First-principles data

With DFT (r2SCAN), we obtain for Ti2CF2 MXene a density of states within about 0.4 eV of the Fermi level of 0.319 states/eV per atom.

With HSE06+D3, we obtain for In3Ga3S2Te4 in Cm, monoclinic a calculated band gap of 1.56 eV.

Calculations on W substituting for Mo (next to 6 Se) in a sheet of NbMo2Se4Te2 (1 in 6) with AM05 (remark: doubtful: the cells may differ in a second way, such as a distortion that only some of them made, so their differences needn't come from the stated change) yield a work function of 5.21 eV.

With B3PW91, we obtain for InGaTeS in Ima2, orthorhombic a volume of 28.1 Å³ per atom.

With hybrid DFT (HSE06), we obtain for the (11-20) surface plane of CsRbZn2P2 in P-3m1, trigonal (10.2 Å thick film) an ionization potential of 3.71 eV.

With DFT-LDA, we obtain for the (100) surface plane of WRh in Pmma, orthorhombic (11.0 Å thick film) (remark: doubtful: it includes the strain energy of another functional's geometry) a surface energy of 3.00 J/m².

Calculations on W2Nb2V3CrC6 in Pm, monoclinic with hybrid DFT (HSE06) yield a volume of 10.4 Å³ per atom.

With HSE03, we obtain for the (001) surface plane of calcium thiosilicate (Ca2SiS4) in Fddd, orthorhombic (11.2 Å thick film) a calculated smallest direct gap of 3.568 eV.

Calculations on an indium-on-cadmium substitution in CdBi2 in I4122, tetragonal (1-in-8 replacement) with hybrid DFT (HSE06) yield a density of states within about 0.4 eV of the Fermi level of 0.132 states/eV per atom.

With DFT (r2SCAN), we obtain for a bismuth-on-germanium substitution in Sc2Ge in P4/nmm, tetragonal (1-in-8 replacement) a lattice constant a of 4.097 Å, a lattice constant c of 7.536 Å, a mean distance from the doped site to its 9 nearest neighbours of 3.029 Å and a change in volume per atom of 2.231 %.

Calculations on a neutral sulfur-on-selenium antisite defect in ZrSSe in P2/m, monoclinic (24-atom cell, μ_i = μ_i(pure element)) with HSE06+D3(BJ) (remark: doubtful: it includes the strain energy of another functional's geometry) yield a formation energy of -0.43 eV.

Calculations on OsO2BrCl in Fmm2, orthorhombic with vdW-DF-cx (remark: doubtful: it includes the strain energy of another functional's geometry) yield a formation energy of -0.91 eV per atom.

Calculations on the (110) surface plane of ScHfIr2 in P4/mmm, tetragonal (6.6 Å thick film) with r²SCAN+SOC yield a density of states within about 0.2 eV of the Fermi level of 0.635 states/eV per atom.

With DFT (PBEsol), we obtain for a neutral gallium-on-iridium antisite defect in Mn2IrCo3Ga2 in P-4m2, tetragonal (32-atom cell, μ_i = μ_i(pure element)) a formation energy of 0.93 eV.

Calculations on the (100) surface plane of Ba2Sr2P2O in I4/mmm, tetragonal (9.6 Å thick film) with hybrid DFT (HSE06) (remark: doubtful: it includes the strain energy of another functional's geometry) yield a surface energy of 0.66 J/m².

Calculations on the (001) surface plane of Y4CoPd in C2/c, monoclinic (7.6 Å thick film) with r²SCAN+rVV10 yield a work function of 3.00 eV.

Calculations on Zr3In2Al in P4/mmm, tetragonal with r²SCAN+SOC (remark: doubtful: it includes the strain energy of another functional's geometry) yield a formation energy of -0.46 eV per atom.

Calculations on a neutral silicon-site vacancy in Hf2AlSi2 in Immm, orthorhombic (30 atoms/cell) with DFT (r2SCAN) yield a density of states within about 0.4 eV of the Fermi level of 0.339 states/eV per atom.

With PBEsol+DMFT, we obtain for the (100) surface of ScNiP in Pnma (9.4 Å film) a calculated band gap of 0.00 eV.

Calculations on Ru3Ni3GeSi2 in P-62m, hexagonal with DFT (PBEsol) yield a volume of 12.0 Å³ per atom.

With DFT (r2SCAN), we obtain for a niobium-on-tantalum substitution (next to 12 Pd) in Ta3Pd7Au2 in I4/mmm, tetragonal (1-in-6 replacement) a lattice constant a of 3.940 Å, a lattice constant c of 24.12 Å, a mean distance from the doped site to its 12 nearest neighbours of 2.795 Å and a change in volume per atom of 0.098 %.

Calculations on a carbon-on-silicon substitution in low cristobalite (silicon dioxide) (1-in-16 replacement) with hybrid DFT (HSE06) yield a calculated widest gap near the Fermi level of 7.430 eV and a calculated gap between filled and empty levels of 7.430 eV. When undoped SiO2 (phase not stated) is measured, the band gap is 9.0 eV (indirect).

Calculations on Y3Sc3C2 in C2, monoclinic with hybrid DFT (HSE06) yield a bulk modulus of 64 GPa.

Calculations on the (100) surface plane of Tl2PdHgCl6 in C2/m, monoclinic (10.3 Å thick film) with HSE12s yield a calculated smallest direct gap of 3.304 eV.

Calculations on a neutral indium-on-gallium antisite defect (site 1 of 2) in InGaAlAs3 in C2, monoclinic (36 atoms/cell) with hybrid DFT (HSE06) yield a calculated widest gap near the Fermi level of 1.396 eV and a calculated gap between filled and empty levels of 1.396 eV.

Calculations on a silicon-on-nitrogen substitution (6-fold site) in BaHfN2 in P4/nmm, tetragonal (1-in-16 replacement) with optB88-vdW (remark: doubtful: the moment doesn't fit the electron count, so bands are partly filled on this k-mesh) yield a net spin moment of the cell of 0.860 μB and a largest spin moment on one atom of 0.501 μB.

Calculations on Bi substituting for In (11-fold site) in Ni2In3 in P-3m1 (1 in 18) with DFT (r2SCAN) (remark: doubtful: the average over energy may be far from the value at the Fermi level itself, and can even change the other way) yield a density of states within about 0.4 eV of the Fermi level of 0.334 states/eV per atom.

Calculations on the (11-20) surface plane of Ti3VC2P2 in P3m1, trigonal (4.7 Å thick film) with hybrid DFT (HSE06) yield a work function of 4.16 eV.

With DFT (r2SCAN), we obtain for a neutral Sn-on-Ag antisite (site 4 of 6) in Ag15InSn4 in P4/mmm (40-atom cell, from the pure elements) (remark: doubtful) a formation energy of 0.73 eV.

With hybrid DFT (HSE06), we obtain for the (100) surface plane of TaMo6 in I4/mmm, tetragonal (7.9 Å thick film) a density of states within about 0.2 eV of the Fermi level of 0.743 states/eV per atom.

Calculations on Y4AuCu2Zn in R-3m with DFT (PBEsol) yield a bulk modulus of 79 GPa.

Calculations on NiMoO4 in Cmcm with PET-OMat-S (machine-learned potential) yield a lowest optical phonon at the zone centre (negative if imaginary) of 104.3 cm⁻¹.